First-principles data

compound & symmetry & method & result \\
\hline
Au1 In3 K1 & I4mm & r²SCAN & resistivity–mean free path product along the worst axis 20.4 ×10⁻¹⁶ Ω m² \\
Cu2 Hg1 O4 & I4$_{1}$/amd & r²SCAN & conduction-band effective mass 1.60 mₑ \\
Sr3U4N9 & R3 & r²SCAN & electron effective mass for density of states calculations 15 mₑ; 300 K effective density of conduction-band states N$_{C}$ 1.4e+21 per cm³; CB1–CB2 separation within the CBM spin channel 0.10 eV; energy of the opposite-spin conduction band minimum above the CBM 0.00 eV; hole effective mass 8.0 mₑ; effective hole mass for density of states calculations 11 mₑ \\
Mg1 Pt4 Sc2 Y1 & R$\bar{3}$m & r²SCAN & average volume per atom 18.3 A^3/atom \\